1. bare (110) face of tungsten, reaction HfCp(NMe2)3 → C11H22HfN3* + H* (by C-H scission; HfCp(NMe2)3 = (cyclopentadienyl)tris(dimethylamido)hafnium) at a full inhibitor layer of butyl(dimethylamino)dimethylsilane (bound by SiMe2(nBu)(NMe2) → SiC8H20N* + ½ H2; 2.0 per nm²), surface cell area 1.48 nm²: rev-vdW-DF2//r2SCAN+rVV10 (remark: not checked against measurements; a product has no bond to the surface, and might desorb) adsorbed-product state energy with respect to the isolated reactants 0.15 eV
2. elementary step MoF<sub>6</sub>* + H* → MoF<sub>5</sub>* + HF* on hexagonal MoSi<sub>2</sub>(10-11) with Si termination: r2SCAN+rVV10//rev-vdW-DF2 (remark: this method puts whole depositions too far uphill; the surface itself rearranges) reaction energy E<sub>rxn</sub>, non-interacting separate adsorbates 0.70 eV
3. Si(001)-2×1, clean, simulated with four surface dimers per cell, reaction Ge2H6(g) → GeH3* + GeH3* (dissociative adsorption; the two halves go to facing atoms of two dimer rows) at whichever two nearby dimer atoms give the lowest path (bare Si and bare Si), 1.18 nm² supercell: RPBE//r2SCAN+rVV10 (remark: not checked against measurements; a state with two lone dangling bonds may have a lower, spin-polarized form; its electronic state is in doubt) overall reaction energy, from the separated reactants to the product -1.23 eV
4. the reaction CH3C(O)CHC(C)O* → CH3C(O)CHCC* + O* on Si-terminated CoSi2(111): optB88-vdW//rev-vdW-DF2 (remark: not checked against measurements; the surface itself rearranges) reaction energy E<sub>rxn</sub>, non-interacting separate adsorbates 0.24 eV
5. surface reaction CH<sub>3</sub>NH* → CH<sub>3</sub>N* + H* on the Al-terminated γ-TiAl(110) surface: optB88-vdW//rev-vdW-DF2 (remark: not checked against measurements) reaction energy E<sub>rxn</sub>, non-interacting separate adsorbates -0.58 eV
6. reaction dmpd* → CH3C(CH2)CC(CH2)CH3* + H* on Ru(10-11), dmpd: 2,4-dimethylpentadienyl: optB88-vdW//rev-vdW-DF2 (remark: not checked against measurements) reaction energy E<sub>rxn</sub>, non-interacting separate adsorbates -0.39 eV
7. amorphous TiO2 with 4.1 OH per nm², reaction O-H* + HfCl4 → O-HfCl3* + HCl at a full inhibitor layer of butylphosphonic acid (bound by BuPO3H2 + OH* → PC4H10O3* + H2O; 3.4 per nm²), less one molecule per cell,, 1.46 nm² cell: r2SCAN+rVV10 (remark: not checked against measurements; one patch of a glass that a learned potential made; the reference layer relaxed to a lower form) reaction energy from the separated reactants to the separated products 1.23 eV
8. amorphous hydrogenated silicon carbonitride (a-SiCN:H) containing 39 at.% hydrogen (Si<sub>36</sub>N<sub>22</sub>C<sub>28</sub>H<sub>54</sub> model), reaction Si-H + H2 → Si-H + H2 of one molecule with one Si-H bond, 3-bond average, typical sites: rev-vdW-DF2 on r2SCAN+rVV10 geometries (remark: the same calculation in r2SCAN+rVV10 missed its lab check on reaction energies; the glass is a bond-switching model; an exchange, so it measures only a rearrangement of the glass) reaction energy ΔE (from the isolated molecule and bare glass, byproduct released as gas, negative if favorable) 0.00 eV